Simulation summary

Mg-Ta-Cu compound Mg2TaCu in I4/mmm | hybrid DFT (HSE06) | calculated energy band gap: 0.00 eV
AgNa2AsS4 in I-4 | MACE-MPA-0 (machine-learned potential) | bulk modulus B_0: 26 GPa
Mo-Pd compound MoPd4 in R-3m | TM | DOS near E_F (about ±0.2 eV): 1.306 states/eV per atom
Ba-Na-Cd-In compound Ba6NaCd2In3 in Immm | hybrid DFT (HSE06) (remark: doubtful: it includes the strain energy of another functional's geometry) | alloy formation enthalpy from the Fm-3m parent compounds Ba2CdIn and Ba2NaIn: -5.894 meV/atom
Rb2SrOsO6 in Fm-3m | DFT-PBEsol | calculated density: 5.653 g/cm^3 | mean nearest-neighbour (NN) spacing: 2.160 Å | unit-cell parameter a: 8.618 Å | ⟨d⟩ from the Rb site to its 12 NNs: 3.061 Å
Mn4Ce4SiGe3 in I4mm, external pressure of 5 GPa | hybrid DFT (HSE06) | mean atomic volume: 17.9 Å³/atom
CaIn2P2 in R-3m | DFT (r2SCAN) | calculated energy band gap: 0.80 eV
Rb4I3BrF4 in Amm2, uniaxial [001] strain of +1.5%, laterally clamped | DFT (r2SCAN) | strain energy per atom: 1.101 meV/atom | uniaxial stress (tension positive): 0.767 GPa
HfBaAs2O8 in C2/m, external pressure of 16 GPa | DFT (r2SCAN) | relative volume variation: -21.08 %
Ga2CuLiSeS3 in P1 | r²SCAN+rVV10 | mean atomic volume: 19.7 Å³/atom
Co-Ni compound CoNi5 in P-62m, lattice fixed to that of CoPd5 | hybrid DFT (HSE06) (remark: doubtful: the run may have ended in a false, metastable or unconverged electronic or spin state) | DOS near E_F (about ±0.2 eV): 0.427 states/eV per atom | spin polarization near the Fermi level: -40.71 % | max. atomic spin moment m_s: 2.199 μ_B
W3NbS2Se6 in P3m1 | r²SCAN+D3(BJ) | DOS near E_F (about ±0.4 eV): 0.208 states/eV per atom
Ru-Ni-Cu compound RuNiCu in P4mm, lattice fixed to that of CoNiCu | vdW-DF-cx | DOS near E_F (about ±0.2 eV): 1.082 states/eV per atom
AuRbSe2O8 in P-1 | DFT (r2SCAN) | hole eff. mass (directional harmonic avg.): 2.554 mₑ | ω_max(Γ) of the simulation cell: 969.7 cm⁻¹
CaMg3SnN4 (calcium magnesium tin nitride) in Cm | hybrid DFT (HSE06) | calculated energy band gap: 1.99 eV
Se in C2/m, at 4 GPa | HSE06+D3(BJ) | calculated energy band gap: 0.00 eV [experiment: Se (P3121) at ambient pressure: band gap 1.85 eV (300 K)]
Hg3CdTeSe3 in Cm | Stillinger-Weber (force field) (remark: without LO-TO splitting) | maximum zone-center phonon frequency (no LO-TO splitting): 230 cm⁻¹
WCaSe2O2 in I41 | M08-HX | calculated energy band gap: 3.44 eV
ZrFe5O3 in P31m, on the lattice of ZrTi5O3 | PBEsol+SOC | magnetization M: 1.60 μB/atom
BaSm2O3 in P-3m1 | DFT-PBEsol (remark: without LO-TO splitting) | maximum zone-center phonon frequency (no LO-TO splitting): 319 cm⁻¹
Ge3S4Se2 in P3m1 | rVV10 (remark: without LO-TO splitting) | maximum zone-center phonon frequency (no LO-TO splitting): 358 cm⁻¹
FeB-type manganese monoboride | DFT (r2SCAN) | magnetization M: 1.04 μB/atom [experiment: saturation moment per atom 0.96 μB (0 K)]
NaGeCl3 in R3c | r²SCAN+D3(BJ)-ATM | mean atomic volume: 28.6 Å³/atom
ZrSHCl in R3m, +2.4% strain applied along the [1-100] axis | DFT (LDA) | calculated lowest direct bandgap: 2.057 eV
MgSc2O (magnesium scandium oxide) in R-3m | DFT (r2SCAN) | formation energy from the elements: -1.60 eV per atom
Zn2Be2Te3S in Pm | DFT (r2SCAN) | CBM effective mass: 0.33 mₑ
CaMgAg4Se8 (calcium magnesium silver selenide) in I-4 | DFT-PBEsol | VRH shear modulus G: 11.08 GPa | polycrystalline Young's modulus (Hill): 30.83 GPa | ω_max(Γ) of the simulation cell: 248.0 cm⁻¹ | Poisson's ratio (Voigt–Reuss–Hill average): 0.391 | isotropic aggregate V_P: 3.239 km s⁻¹ | S-wave velocity of the polycrystalline material: 1.369 km s⁻¹
BaYF5 (barium yttrium fluoride) in P4/mmm | DFT (r2SCAN) | unit-cell parameter a: 3.859 Å | unit-cell edge length c: 6.627 Å | calculated density: 5.405 g/cm^3 | mean nearest-neighbour (NN) spacing: 2.417 Å
PtCs2F4Cl2 in I4/mmm, +1% strain applied along the [001] axis | hybrid DFT (HSE06) | calculated energy band gap: 3.61 eV
Sc-Zr-Ru-Cu compound ScZrRuCu in F-43m | MACE-MPA-0 (machine-learned potential) | mean atomic volume: 17.2 Å³/atom
BeCu2SnTe4 in I-4, -2.4% uniaxial strain along [100], other dimensions held | DFT (r2SCAN) (remark: without LO-TO splitting) | maximum zone-center phonon frequency (no LO-TO splitting): 440 cm⁻¹
Cd6HfO8 (cadmium hafnium oxide) in Fm-3m | DFT-PBEsol (remark: without LO-TO splitting) | maximum zone-center phonon frequency (no LO-TO splitting): 582 cm⁻¹